Simulation summary

DFT-r2SCAN gives the (0 1 0) surface of Ti2CN (C2/m) (7.5-Å-thick slab) an E_vac − E_F of 3.5 eV.